First-principles data

crystal, symmetry, system, method, remark, result
reaction Mo(CH2CHCH2)Cp(CO)2* → Mo(cyclo[CCHCHCHCH])(CH2CHCH2)(CO)2* + H* on Mo(110) precovered with 2.9 CH2CHCH2 per nm², -, 1.75 nm² surface supercell, harmonic transition-state theory on r²SCAN+rVV10//rev-vdW-DF2, "the same calculation in rev-vdW-DF2 missed its lab check on clean surfaces' barriers; the layer rearranges into a higher form than its reference, and a lower one may exist; the search may have missed a lower arrangement of the layer; may be too fast, as any rise to the separated fragments isn't counted", "log10(s_r) at 300 °C, with s_r the reactive sticking coefficient without blocking by the layer 0.0"
amorphous InGaZnO4 with a low mass density of 5.53 g cm⁻³, -, "O atom (bonded to 1 In and 2 Ga at 1.86 to 2.13 Å), no defects, quench #4", r²SCAN with semicore states, such values missed their lab check; a learned potential made the glass, ¹⁷O quadrupole coupling constant (C_Q) 6.37 MHz
amorphous SiO2 with 4.1 OH/nm², -, "reaction [C4H9O3P]H* + MoO2Cl2 → [C4H9O3P]MoO2Cl* + HCl at a full inhibitor layer of butylphosphonic acid (bound by BuPO3H2 + OH* → PC4H10O3* + H2O; 3.4 per nm²), 10 Pa gas pressure, 1.45 nm² cell", transition-state theory on optB88-vdW//r²SCAN+rVV10, not checked against measurements; a chelated product may be lower; one patch of a glass that a learned potential made; the slab has a lower form; with estimated vibrations, log10 of the rate constant of the reverse reaction in s⁻¹ at 400 °C 12.1
polar Pca2₁ ZrO2 containing In on 6.25% of cation sites together with compensating O-site vacancies on 1.56% of O sites, -, "(111)-oriented film at 0% biaxial strain, single Zr30In2O63 special quasirandom structure", r²SCAN+rVV10, -, average Bader charge of In 2.00 e; average Bader charge of Zr 2.69 e; average Bader charge of O -1.34 e
zinc-blende AlP, F-43m, "Mo on Al's site, charge +1, 2 unpaired electrons", HSE06, -, Mo-P bond length (4 nearest P atoms) 2.38 angstrom; radial force constant k_r between Mo and each of its 4 nearest P neighbours 9.2 eV/Å²
the reaction Ti(CH3)Cl2* → Ti(CH3)Cl* + Cl* on Al-terminated Al3Ti(110), -, -, rev-vdW-DF2, this method puts whole depositions too far uphill, "surface reaction energy ΔE, each adsorbate in its own cell 0.36 eV"
"AlMe3 adsorbed on zinc-blende ZnS(110), with one H2S for each top Zn, a third of them split into SH and H", -, "undissociated, 0.82 molecules/nm²", ωB97M-V//r²SCAN+rVV10, "not checked against measurements; counts from the monomer, though the vapour can be largely dimers", adsorption energy (negative if bound) -1.01 eV
8-formula-unit anatase TiO2 supercell with 4 Si substituted for Ti, -, "one SQS supercell, lattice and ions fully relaxed", LDA, the same calculation in r2SCAN+rVV10 missed its lab check; these methods wrongly put other TiO2 phases below rutile, relative energy (rutile = 0) 51.3 meV per formula unit
a-InGaZnO (In:Ga:Zn = 2:1:1), -, "O atom (neighbours Ga at 1.88 Å (which has 4 O), In at 2.12 Å (5 O), In at 2.27 Å (6 O), In at 2.51 Å (5 O); 2.84 Å from the defect) at an O vacancy holding one H (charge +1; as H on metal; the missing O was bonded to 3 In and 1 Ga; nearest metals In at 2.0 Å, Ga at 2.0 Å, In at 2.7 Å, In at 3.3 Å and Ga at 3.6 Å)", LAK ΔSCF on r²SCAN geometries, "not checked against measurements; a learned potential made the glass; without the cell's charged background, about 0.2 eV higher per unit of positive charge", ΔBE(O 1s) relative to the O mean in the defect-free film 0.58 eV
"one Mo atom on free-standing monolayer 1T-TiS2 with two S vacancies, one in each face and as close as they can be", -, where it lands, r²SCAN+rVV10, -, Bader charge of Mo 0.64 e; Hirshfeld spin moment of Mo 1.20 μ_B; net spin magnetization 2 μ_B; minimum Mo–S separation 2.34 angstrom; minimum Mo–Ti separation 2.55 angstrom
the reactant complex of the gas-phase oxidative addition RhCl(CO)2 + CH3CH2I → Rh(C2H5)ClI(CO)2, -, singlet, r²SCAN-D4//ωB97X-D3(BJ), not checked against measurements, relative enthalpy at 298 K (vs. separated reactants) -100.0 kJ mol⁻¹
Au, Fm-3m, "free-standing 0.99 nm diameter [111] nanowire, 31 atoms per repeat, 300 K, current along the wire", PBEsol on rescaled r²SCAN geometries, not checked against measurements, ballistic conductance for a Fermi level shift of -0.2 eV 3.52 G₀; ballistic conductance for a Fermi level shift of -0.1 eV 6.96 G₀; ballistic conductance for a Fermi level shift of +0.1 eV 6.74 G₀; ballistic conductance for a Fermi level shift of +0.2 eV 6.01 G₀
a-InGaZnO (In:Ga:Zn = 4:1:1), -, "O atom (bonded to 2 In and 1 Ga; 3.33 Å from the defect) at an O vacancy (charge +2; the missing O was bonded to 2 In and 2 Ga; nearest metals Ga at 2.2 Å, In at 2.3 Å, In at 2.5 Å, Ga at 2.8 Å and Zn at 3.3 Å)", r2SCAN, such values missed their lab check; a learned potential made the glass; includes a lasting rearrangement of the glass, ¹⁷O quadrupole coupling constant (C_Q) 4.07 MHz; EFG asymmetry parameter η 0.55
Ru(EtCp)2 adsorbed on bare α-MoO3(010), -, "coverage 0.77 per nm², intact", RPBE-D3//r²SCAN+rVV10, "not checked against measurements; its spin isn't that in which it was relaxed; the gap nearly closes, so it's sensitive to the cell and method", adsorption energy (negative if bound) -1.03 eV
amorphous TiO2 with 4.1 OH per nm², -, "reaction Ru(tmm)(CO)3 → Ru(tmm)(CO)2* + CO (Ru(tmm)(CO)3 = tricarbonyl(trimethylenemethane)ruthenium) at a full inhibitor layer of aniline (bound by aniline + OH* → C6H6N* + H2O; 2.7 per nm²), 1.46 nm² cell", rev-vdW-DF2//r²SCAN+rVV10, "not checked against measurements; from a constrained structure, not a true saddle; one patch of a glass that a learned potential made", "E_TS relative to the separated reactants 0.95 eV; activation energy from the adsorbed state 1.75 eV; change in transition-state energy on inhibition, inhibited minus uninhibited, most favourable site on each surface -0.10 eV"
one N atom replacing one O atom in amorphous In-Ga oxide (In:Ga atomic ratio 1:1), -, "at an O site with original In–O bond lengths of 2.05, 2.06 and 2.09 Å", HISS, "a learned potential made the glass; not checked against measurements, and a related check on crystals missed; a single hole may be bound too weakly; one site in one model", E_CBM - E(0/+) 0.98 eV; E_CBM - E(−/0) 0.62 eV; E(0/+) - E_VBM 2.52 eV; E(−/0) - E_VBM 2.88 eV
isolated neutral P–Cr atom pair, -, "lowest-lying state found, measured from the free-atom dissociation limit", scalar-relativistic LDA, not checked against measurements, interaction energy at a separation of 0.2 Å 6969.9 eV; interaction energy at a separation of 0.25 Å 4460.9 eV; interaction energy at a separation of 0.3 Å 2953.8 eV; interaction energy at a separation of 0.35 Å 2000.7 eV; interaction energy at a separation of 0.4 Å 1403.1 eV; interaction energy at a separation of 0.45 Å 1015.7 eV
gaseous TiCpMe, -, name: (cyclopentadienyl)(methyl)titanium, ωB97M-V//ωB97X-D3(BJ), -, contribution of titanium 3d atomic orbitals to the molecular orbital that loses an electron on vertical ionization 59 %; contribution of titanium 4s atomic orbitals to the molecular orbital that loses an electron on vertical ionization 28 %; contribution of carbon 2p atomic orbitals to the molecular orbital that loses an electron on vertical ionization 10 %; rms radius of the orbital vacated by ionization without geometry relaxation 1.5 angstrom
a-InGaZnO (In:Ga:Zn = 1:3:2), -, "O atom (bonded to 1 In, 1 Ga and 2 Zn; 3.25 Å from the defect) at interstitial H (charge +1; as a hydroxyl; nearest metals Ga at 2.4 Å, Zn at 2.5 Å, Zn at 2.8 Å, Zn at 2.9 Å and Zn at 2.9 Å)", r2SCAN, such values missed their lab check; a learned potential made the glass, ¹⁷O quadrupole coupling constant (C_Q) -3.64 MHz; EFG asymmetry parameter η 0.58
organosilicate glass (SiCOH) with two methyl groups to three Si (modelled as Si27C18O45H54), -, "reaction Si-CH3 + NH3 → Si-NH2 + CH4 of one molecule with one Si-CH3 bond, at one 1.84 Å bond picked as typical, with the attacked Si bonded to 3 O and 1 C, and the leaving C to 3 H and 1 Si at angles of 109°, 110° and 113° to the bond", transition-state theory on r²SCAN+rVV10, not checked against measurements; the glass is a bond-switching model; no tunnelling or back reaction, log10(A/s⁻¹) at 900 °C (ZPE term included in A) 11.8
the reactant complex of the gas-phase protolysis Ga(CH3)3 + H2O2 → Ga(CH3)2(OOH) + CH4, -, singlet, ωB97X-D3(BJ), -, scissile Ga–C bond distance 2.00 angstrom; Ga–C Mayer BO (bond cleaved in the reaction) 0.96; scissile H–O bond distance 0.98 angstrom; H–O Mayer BO (bond cleaved in the reaction) 0.95; Ga–O distance (bond formed in the reaction) 2.26 angstrom; bond order (Mayer) of the Ga–O bond formed on going from reactants to products 0.26
a-InGaZnO (In:Ga:Zn = 5:1:6), -, "In atom (bonded to 5 O and 1 H; to 6 O without the defect; 2.30 Å from the defect) at an O vacancy holding one H (charge +1; as H on metal; the missing O was bonded to 4 In; nearest metals In at 1.9 Å, In at 2.3 Å, In at 2.3 Å, In at 2.4 Å and In at 3.8 Å)", HSE06 on r²SCAN geometries, "such values missed their lab check, which had only other elements; a learned potential made the glass", nuclear quadrupole interaction constant C_Q(¹¹⁵In) -281 MHz
tin-doped SiGe (F-43m) with a dopant concentration of 7.3×10²⁰ atoms/cm³ (3.12% of the silicon replaced), -, "ordered alloy, periodic dopants (q = 0, site sym. -43m), undoped r2SCAN cell", r2SCAN, not checked against measurements, interatomic distance from Sn averaged over its first nearest neighbors (1NN) 2.568 angstrom; off-centre displacement of tin 0.00 angstrom; average nearest-neighbor distance of the replaced atom in the undoped crystal 2.402 angstrom
acid hydrolysis of the Ge–O bond in the GeO2 cluster model Ge(OH)3-OGe(OH)3 by aqueous H3O⁺, -, "1 M etchant, 3 more waters treated explicitly, associative channel", ωB97M-V/C-PCM//B3LYP-D4, "this method missed its lab check; probably too high, as the hydronium must stay beside the bond", free energy of the product complex with respect to the isolated reactants at 25 °C 48.9 kJ mol⁻¹
(11-20)-oriented 180° domain wall in CuI with the wurtzite structure, -, "polarity boundary, armchair orientation", PBEsol, not checked against measurements; a lower form on the path isn't counted, areal energy density of the domain wall 19.7 mJ/m²; areal energy barrier for rigid domain-wall motion by one step 66.1 mJ/m²
"Si(110), with one H on each top Si atom, after replacing 7.2 H per nm² by F", -, 1.25 nm² cell, HSE06//r²SCAN+rVV10, r2SCAN+rVV10 missed its lab check on level shifts, VBM of the upper half of the slab vs. vacuum -6.37 eV; CBM of the slab's upper half vs. vacuum -4.76 eV
Pt in place of one Al atom in the top plane of the Al-terminated Al3Ta(110) surface, -, -, BEEF-vdW on rescaled rev-vdW-DF2 geometries, the same calculation in rev-vdW-DF2 missed its lab check on pure metals, "E_sub (Pt replacing Al, solid Pt and Al as references) -0.72 eV; segregation energy ΔE_seg referenced to a like site 5.3 Å beneath the surface (negative values favour this site) -0.06 eV"
"slab model of the orthorhombic Pca21 HfO2 (100) surface (free-standing, 6 cation layers)", -, "polar axis along c, 2 H2O adsorbed on each surface per 25 Å² cell", HSE06 on r²SCAN+rVV10 geometries, not checked against measurements; sensitive to the arrangement of H; the k-mesh can miss a band edge, two-surface average ionization energy (IE) 7.08 eV; mean of the top- and bottom-surface EAs 0.82 eV; calculated bandgap energy (counting any surface states) 6.25 eV
Ti5Si3, P63/mcm, Si vacancy, r2SCAN, it's magnetic in only some functionals, defect relaxation volume (192-site supercell) -4.8 Å^3; vacancy-to-nearest-Ti distance 2.51 angstrom
bare α-Al2O3(0001), -, "C atom (bonded to 3 H and N; one of 4 alike) of intact adsorbed Zr(NEtMe)4, coverage 0.73 per nm²", HSE06 ΔSCF on r²SCAN+rVV10 geometries, not checked against measurements, C 1s CLS vs. C bonded to 3 H and N in gaseous tetrakis(ethylmethylamido)zirconium(IV) -0.22 eV
reaction Al(acac)* → Al* + acac* on Al/Ir-terminated IrAl(110), -, acac: acetylacetonate, harmonic transition-state theory on RPBE//rev-vdW-DF2, -, "log10 k_fwd (s⁻¹) at 200 °C -20.3; log10 k_fwd (s⁻¹) at 300 °C -14.6; log10 k_fwd (s⁻¹) at 400 °C -10.5; log10 of the reverse rate constant in s⁻¹ at 300 °C, per site at unit coverages 8.4"
elementary step CH3CH2CH* → CH3CH2C* + H* at the N/Ti-terminated (100) surface of TiN, -, -, harmonic transition-state theory on optB88-vdW//rev-vdW-DF2, the same calculation in rev-vdW-DF2 missed its lab check on barriers, "log10 k_fwd (s⁻¹) at 200 °C 4.2; log10 k_fwd (s⁻¹) at 300 °C 5.7; log10 k_fwd (s⁻¹) at 400 °C 6.8; log10 of the reverse rate constant in s⁻¹ at 300 °C, per site at unit coverages 10.7"